{"formula": "H9MgRe", "sg": "R3, #146", "xc": "r2SCAN", "ρ_calc [g/cm^3]": 3.52, "energy above the lowest-energy combination of other phases [meV atom⁻¹]": -29, "cohesive energy Ec [eV per atom]": 2.89}